Compound & Space group & System & Functional & Remark & Result \\
\hline
Pd$_3$Pt$_2$ & I4/mmm, #139 & - & AM05 & - & DOS within ~0.2 eV of E$_F$ 1.941 states/eV per atom \\
AlGa$_3$Au$_2$Ca$_2$ & Cm, #8 & +2.4% uniaxial strain along [100] & optB88-vdW & - & DOS within ~0.2 eV of E$_F$ 0.298 states/eV per atom \\
GaMgAg$_2$La$_4$ & R$\bar{3}$m, #166 & - & PBEsol & - & DOS within ~0.2 eV of E$_F$ 1.179 states/eV per atom \\
MgSc2Pb2 & P4/mbm & - & PBEsol & - & DOS within ~0.2 eV of E$_F$ 0.511 states/eV per atom \\
Ni6CuGe & P-6m2 & - & r2SCAN & - & DOS within ~0.2 eV of E$_F$ 0.945 states/eV per atom; spin polarization P close to the Fermi level -60.90 %; maximum spin magnetic moment on a single atom 0.424 μB \\
Al$_3$Ni$_2$U & P6/mmm, #191 & - & HISS & not the ground state & DOS within ~0.2 eV of E$_F$ 0.344 states/eV per atom; spin polarization P close to the Fermi level -11.82 %; maximum spin magnetic moment on a single atom 2.531 μB \\
Ga$_4$ZnMn$_5$ & P4/mmm, #123 & +1.6% biaxial strain in the (001) plane & PBEsol & - & DOS within ~0.2 eV of E$_F$ 0.539 states/eV per atom; spin polarization P close to the Fermi level -35.39 %; maximum spin magnetic moment on a single atom 2.578 μB; mean in-plane stress σ$_∥$ (positive = tensile) 2.817 GPa \\
ZrPt7 & Fm-3m & -3% uniaxial strain along [111] & PBEsol & - & DOS within ~0.2 eV of E$_F$ 0.963 states/eV per atom; E$_{strain}$ 12.78 meV per atom; applied uniaxial stress (σ > 0 for tension) -8.846 GPa \\